Simulation summary

Q: What does HSE06 on r²SCAN geometries give for an In atom (with a share of the trapped electrons; neighbours O at 2.06, 2.18 and 2.19 Å; nearest metal Zn at 2.63 Å; 1.86 Å from the defect) at an O vacancy (charge 0; the missing O was bonded to 1 In and 3 Zn; nearest metals Zn at 1.8 Å, In at 1.9 Å, Zn at 2.3 Å and Zn at 2.7 Å) in reduced-density amorphous InGaZnO4 (ρ = 5.24 g cm⁻³) (remark: such values missed their lab check, which had only other elements; a learned potential made the glass)?
A: The quadrupole coupling constant C_Q of ¹¹⁵In is -387 MHz and the electric field gradient asymmetry parameter is 0.74.

Task: estimate the r²SCAN with semicore states result for an In atom (bonded to 6 O at 2.07 to 2.27 Å) in amorphous ternary oxide containing indium and zinc in a mole ratio of 2 to 1 (quenched, defect-free, sample ID 1) (remark: such values missed their lab check, which had only other elements; a learned potential made the glass).
Answer: quadrupole coupling constant C_Q of ¹¹⁵In 122 MHz

Q: What does r²SCAN with semicore states give for an In atom (bonded to 6 O at 2.09 to 2.58 Å) in amorphous ternary oxide containing indium and zinc in a mole ratio of 1 to 3 (quenched, defect-free, sample ID 1) (remark: such values missed their lab check, which had only other elements; a learned potential made the glass)?
A: The quadrupole coupling constant C_Q of ¹¹⁵In is 296 MHz.

Task: estimate the HSE06 on r²SCAN geometries result for an In atom (bonded to 5 O at 2.04 to 2.20 Å) in amorphous 4:2:3 indium-gallium-zinc oxide (quenched, defect-free, sample ID 1) (remark: such values missed their lab check, which had only other elements; a learned potential made the glass).
Answer: quadrupole coupling constant C_Q of ¹¹⁵In -137 MHz

Q: What does LAK on r²SCAN geometries give for an In atom (bonded to 4 O; 3.67 Å from the defect) at an O vacancy (charge 0; the missing O was bonded to 1 In, 1 Ga and 2 Zn; nearest metals In at 1.4 Å, Zn at 1.8 Å, Zn at 2.6 Å, Ga at 3.0 Å and Ga at 3.6 Å) in amorphous 3:1:2 indium-gallium-zinc oxide (remark: such values missed their lab check, which had only other elements; a learned potential made the glass)?
A: The quadrupole coupling constant C_Q of ¹¹⁵In is 261 MHz.

Q: What does LAK on r²SCAN geometries give for an In atom (bonded to 6 O; 2.73 Å from the defect) at an O vacancy holding two H (charge +2; as one H on metal and a hydroxyl; the missing O was bonded to 3 In and 1 Zn; nearest metals In at 2.0 Å, In at 2.5 Å, In at 2.6 Å, Zn at 2.6 Å and In at 3.6 Å) in amorphous 5:1:3 indium-gallium-zinc oxide (remark: such values missed their lab check, which had only other elements; a learned potential made the glass)?
A: The quadrupole coupling constant C_Q of ¹¹⁵In is -174 MHz.

Task: estimate the DFT-r2SCAN result for an In atom (bonded to 6 O; to 5 O without the defect; 3.55 Å from the defect) at an O vacancy holding one H (charge +1; as H on metal; the missing O was bonded to 4 In; nearest metals In at 2.1 Å, In at 2.1 Å, In at 2.4 Å, In at 2.5 Å and In at 3.6 Å) in amorphous ternary oxide containing indium and zinc in a mole ratio of 1 to 1 (remark: such values missed their lab check, which had only other elements; a learned potential made the glass).
Answer: quadrupole coupling constant C_Q of ¹¹⁵In 170 MHz and electric field gradient asymmetry parameter 0.52

Q: What does LAK on r²SCAN geometries give for an In atom (bonded to 5 O; 3.56 Å from the defect) at an O vacancy holding one H (charge -1; as H on metal; the missing O was bonded to 4 In; nearest metals In at 2.2 Å, In at 2.2 Å, In at 2.2 Å, In at 2.3 Å and In at 3.6 Å) in amorphous In-Ga-Zn oxide (In:Ga:Zn = 10:1:1) (remark: such values missed their lab check, which had only other elements; a learned potential made the glass; it may ionize in a larger cell; metals trap two of the electrons, and in HSE06 such forms are almost never as stable as charge +1; the sign means little, as η is near 1)?
A: The quadrupole coupling constant C_Q of ¹¹⁵In is 247 MHz.

Task: estimate the DFT-r2SCAN result for an In atom (neighbours O at 2.08, 2.13, 2.18, 2.26, 2.28 and 2.44 Å; nearest metal In at 3.17 Å; 1.74 Å from the defect) at an O vacancy (charge +2; the missing O was bonded to 4 In; nearest metals In at 1.7 Å, In at 2.1 Å, In at 2.3 Å, In at 2.5 Å and Zn at 3.2 Å) in amorphous 5:1:6 indium-gallium-zinc oxide (remark: such values missed their lab check, which had only other elements; a learned potential made the glass; includes a lasting rearrangement of the glass; the sign means little, as η is near 1).
Answer: quadrupole coupling constant C_Q of ¹¹⁵In -247 MHz and electric field gradient asymmetry parameter 0.94

Task: estimate the DFT-r2SCAN result for an In atom (bonded to 5 O and 1 H; to 6 O without the defect; 2.05 Å from the defect) at an O vacancy holding two H (charge +2; as one H on metal and a hydroxyl; the missing O was bonded to 2 In and 2 Ga; nearest metals Ga at 2.0 Å, In at 2.2 Å, Ga at 2.2 Å, In at 2.7 Å and Ga at 3.4 Å) in amorphous In-Ga oxide (In:Ga = 3:1) (remark: such values missed their lab check, which had only other elements; a learned potential made the glass).
Answer: quadrupole coupling constant C_Q of ¹¹⁵In -200 MHz and electric field gradient asymmetry parameter 0.50

Q: What does LAK on r²SCAN geometries give for an In atom (bonded to 5 O; to 6 O without the defect; 2.47 Å from the defect) at an O vacancy holding one H (charge -1; as H on metal; the missing O was bonded to 3 In; nearest metals In at 2.1 Å, In at 2.4 Å, In at 2.5 Å, In at 3.2 Å and In at 3.6 Å) in In2O3 (amorphous) (remark: such values missed their lab check, which had only other elements; a learned potential made the glass; it may ionize in a larger cell; metals trap two of the electrons, and in HSE06 such forms are almost never as stable as charge +1; includes a lasting rearrangement of the glass; the sign means little, as η is near 1)?
A: The quadrupole coupling constant C_Q of ¹¹⁵In is -231 MHz.

Task: estimate the LAK on r²SCAN geometries result for an In atom (bonded to 5 O at 2.10 to 2.19 Å) in amorphous In-Ga-Zn oxide (In:Ga:Zn = 1:1:2) (defect-free, quenched sample 3) (remark: such values missed their lab check, which had only other elements; a learned potential made the glass).
Answer: quadrupole coupling constant C_Q of ¹¹⁵In 178 MHz

Task: estimate the HSE06 on r²SCAN geometries result for an In atom (bonded to 7 O at 2.19 to 2.37 Å) in amorphous ternary oxide containing indium and gallium in a mole ratio of 1 to 1 (quenched, defect-free, sample ID 4) (remark: such values missed their lab check, which had only other elements; a learned potential made the glass).
Answer: quadrupole coupling constant C_Q of ¹¹⁵In 115 MHz

Q: What does HSE06 on r²SCAN geometries give for an In atom (bonded to 6 O at 2.09 to 2.45 Å) in amorphous 2:1:1 indium-gallium-zinc oxide (quenched, defect-free, sample ID 4) (remark: such values missed their lab check, which had only other elements; a learned potential made the glass)?
A: The quadrupole coupling constant C_Q of ¹¹⁵In is -175 MHz.

Task: estimate the HSE06 on r²SCAN geometries result for an In atom (bonded to 6 O at 2.11 to 2.23 Å) in amorphous 3:2:1 indium-gallium-zinc oxide (quenched, defect-free, sample ID 2) (remark: such values missed their lab check, which had only other elements; a learned potential made the glass).
Answer: quadrupole coupling constant C_Q of ¹¹⁵In -129 MHz

Task: estimate the DFT-r2SCAN result for an In atom (bonded to 5 O; to 6 O without the defect; 2.63 Å from the defect) at an O vacancy (charge +2; the missing O was bonded to 3 In; nearest metals In at 2.6 Å, In at 2.6 Å, In at 2.7 Å, In at 3.1 Å and In at 3.5 Å) in amorphous 3:1:1 indium-gallium-zinc oxide (remark: such values missed their lab check, which had only other elements; a learned potential made the glass).
Answer: quadrupole coupling constant C_Q of ¹¹⁵In 135 MHz and electric field gradient asymmetry parameter 0.51